Simulation summary

Crystal  Symmetry  Functional  Result
Gd2SiI2  R-3m  r²SCAN  maximum magnetic moment on an individual atom 7.06 μ_B; magnetization 0.00 T; energy of the lowest non-ferromagnetic order relative to the ferromagnetic state -14 meV per magnetic atom
(001) SrLaAuSi$_{3}$ surface  Fmmm, No. 69  r²SCAN  work function Φ 2.6 eV
SrPtIn6  P4/mmm  r2SCAN+rVV10  modulus of rigidity (G) 24 GPa; elastic modulus 63 GPa
RhSn$_{8}$Ge$_{7}$F$_{48}$  Fmmm, No. 69  r2SCAN0  E$_{f}$ -2.5 eV per atom